Formula	Space group	Case	Theory	Remark	Result
zinc blende AlN	-	Ti incorporated on the Al sublattice (Ti_Al), growth conditions giving the lowest defect formation energy	r²SCAN with HSE06 band edges	further charges may be stable	formation energy with the Fermi level at midgap 0.50 eV
Ti3AuCN	P-3m1	recoil-free γ-ray resonance absorption by gold-197	r²SCAN	-	nuclear quadrupole splitting of Au -3.58 mm/s; principal component of the electric field gradient at the gold site -33.8 ×10²¹ V/m²; (V_xx − V_yy)/V_zz at the Au site 0.00
Sr3Al2As4	C2/c	interstitial As	HSE	-	ε(0/−1) − E_v 0.68 eV; E_c − ε(0/−1) 1.10 eV
hexagonal tungsten bronze-type AlF3	-	Ge incorporated on the Al sublattice (Ge_Al), 8d site (0.25, 0.25, 0), growth conditions most favorable to the defect	r²SCAN with HSE06 band edges	further charges may be stable	formation energy with the Fermi level at midgap 0.45 eV
ScIrZn2	Pmmn	193Ir Mössbauer spectrum	r²SCAN	-	nuclear quadrupole splitting of Ir 2.10 mm/s; principal component of the electric field gradient at the iridium site 13.5 ×10²¹ V/m²; (V_xx − V_yy)/V_zz at the Ir site 0.21
La2Ir2Pt2P3	I-4m2	-	r²SCAN	-	principal component of the electric field gradient at the iridium site -12.8 ×10²¹ V/m²; (V_xx − V_yy)/V_zz at the Ir site 0.20
SrFePdP	P4/nmm	-	r²SCAN	-	antiferromagnetic ordering temperature 217 K; minimum spin-wave velocity 9.9 km s⁻¹
Mn3Co4Ge	I4/mmm	-	r²SCAN	-	CIELAB a* -6; b* -5; C* (CIELAB color) 8
Ba2CoSbO6	C2/m	-	r²SCAN+U	-	E(VB) − E(VB−1) in the spin channel of the valence-band maximum 0.00 eV
Cu2ZnSiSe3S	Cm	-	GW (G0W0 from r²SCAN)	-	calculated smallest direct gap 1.85 eV; calculated E_g (with SOC) 1.83 eV; calculated direct band gap with SOC 1.83 eV
Pt5AlGe	P4/mmm	-	r²SCAN	-	b* -3
Sc6Sn2Si	P-62m	-	r²SCAN	-	T_Curie 647 K; spin-wave stiffness coefficient 529 meV Å²; exchange stiffness 6.1 pJ/m
Co2Si	Pnma	-	r²SCAN	-	lowest of the three principal unscreened plasma energies 2.71 eV; lowest volume plasmon energy E_p 22.33 eV; localised surface plasmon Q factor (−ε_1/ε_2) for 633 nm light 0.04
YNb3S6	P63/mcm	-	HSE06 + spin-orbit coupling	-	thermopower S (undoped, c direction, 900 K) -180 μV K⁻¹
Ba4Nb2O9	P6_3/m	La incorporated on the Ba sublattice (La_Ba), 2b lattice site, (x, y, z) = (0, 0, 0), growth limit where this defect forms most easily	r²SCAN with HSE06 band edges	-	defect formation energy ΔH_D,q (q = +1, E_F = E_V) -3.29 eV; defect formation energy ΔH_D,q (q = 0, E_F = E_V) 1.09 eV; defect formation energy ΔH_D,q (q = -1, E_F = E_V) 5.79 eV; defect formation energy ΔH_D,q (q = -2, E_F = E_V) 10.29 eV
a-AlO0.6N0.6/InP interface	-	-	r²SCAN	a learned potential made the glass; this method failed its lab check	gate insulator density ρ_ins 3.007 g/cc; optical dielectric constant of the insulator 3.534
CuAuIn2S4	Fmm2	In-on-Cu antisite (In_Cu)	HSE	further charges may be stable	ε(+2/+1) − E_v 1.65 eV; E_c − ε(+2/+1) 0.10 eV; ε(+1/0) − E_v 1.73 eV; E_c − ε(+1/0) 0.02 eV
NaMnAs	P4/nmm	-	r²SCAN + spin-orbit coupling	-	Mn orbital moment for magnetization along the c axis 0.018 μ_B; orbital moment of Mn for a-axis magnetisation 0.014 μ_B
a-Ba0.6Al0.4O1.2/Si interface	-	-	r²SCAN	a learned potential made the glass; this method failed its lab check	gate insulator density ρ_ins 4.589 g/cc; optical dielectric constant of the insulator 3.132
PdCr3S6	R-3	-	r²SCAN	elastically unstable	elastic stiffness C44 -2.8 GPa; elastic stiffness C14 3.4 GPa
Y3GeN	Cmcm	-	r²SCAN	-	formation energy from the elements -1.20 eV atom⁻¹
TiCrB4	Immm	-	r²SCAN + spin-orbit coupling	-	magnetic anisotropy energy density 0.095 MJ/m³; magneto-crystalline anisotropy energy E_MCA 0.029 meV per magnetic atom; anisotropy field B_a 0.55 T; magnetic hardness parameter κ 0.79; theoretical limit of the magnetic energy product (BH)_max 38 kJ/m³
NaBr2Cl6	C2/c	-	r²SCAN+rVV10	-	cell volume per atom 30.5 Å³ per atom
VNiP	P-62m	-	r²SCAN + spin-orbit coupling	-	magnetic anisotropy energy density 0.070 MJ/m³; magneto-crystalline anisotropy energy E_MCA 0.015 meV per magnetic atom
Cs2U3OsO12	R-3m	-	r²SCAN	-	Os quadrupolar coupling constant C_Q (absolute value) 25.4 MHz; highest Os NQR frequency 13.5 MHz
ordered Ba0.25Sr0.75Au	Im-3m	recoil-free γ-ray resonance absorption by gold-197	r²SCAN	-	nuclear quadrupole splitting of Au 0.96 mm/s; principal component of the electric field gradient at the gold site 9.06 ×10²¹ V/m²; (V_xx − V_yy)/V_zz at the Au site 0.00
Ag2BeSnSe4	I-4	Nd on Ag's site, site 2c at 0 0.5 0.25	HSE	further charges may be stable; 4f levels left out	ε(+2/0) − E_v 1.19 eV; E_c − ε(+2/0) 0.24 eV
La2RuIr3Ga4	P-4m2	-	r²SCAN	-	principal component of the electric field gradient at the lanthanum site -1.29 ×10²¹ V/m²; (V_xx − V_yy)/V_zz at the La site 0.55; La quadrupolar coupling constant C_Q (absolute value) 6.41 MHz; highest La NQR frequency 1.33 MHz
NbRuIrPt	Pmmm	recoil-free γ-ray resonance absorption by iridium-193	r²SCAN	-	nuclear quadrupole splitting of Ir 0.82 mm/s; principal component of the electric field gradient at the iridium site 5.29 ×10²¹ V/m²; (V_xx − V_yy)/V_zz at the Ir site 0.16
amorphous In12Te88	-	-	r²SCAN with HSE06's shift	-	calculated Tauc bandgap E_g 0.754 eV
HfRuRhSn	I-4m2	-	r²SCAN	-	cell volume per atom 16.6 Å³ per atom
Sc2GeS4	Pnma	-	r²SCAN + spin-orbit coupling	-	intrinsic Seebeck coefficient at 600 K 58 μV K⁻¹